Computed values

formula	symmetry	case	experiment	method	remark	result
FeTa2O6	P42/mnm	-	ordered moment 4.08 μB (for Fe)	r²SCAN+rVV10	-	largest atomic moment 3.45 μB; magnetisation 0.00 T; lead of parallel spins over the best other order -3 meV per magnetic atom
Li2Pd3Be2	I4/mmm	(001) surface, sites: 2	-	the study of adsorption in the RPA (on RPBE's orbitals and structures)	-	energy of CO on one atom less that at its best other site, in the RPA -0.06 eV
V3GdO6	Pnma	-	-	r²SCAN	the magnetic order is undecided	magnetic moment 0.00 μB per atom
Ga2AlS4	P63/mmc	no spin	-	r²SCAN+rVV10	-	volume 20.4 Å³ per atom
BaAl2Si2O8 (barium aluminosilicate)	C2/c	-	-	GGA-PBEsol	-	magnetic moment 0.00 μB per atom
CuK4Cl5	C2/m	-	-	r²SCANh	-	volume 30.9 Å³ per atom
SrCaBe2O4	Pc	(120) surface	-	r²SCAN+rVV10	-	surface energy 1.15 J/m²
BiPbKTeO6	P1	-	-	r²SCAN	-	formation energy -1.38 eV per atom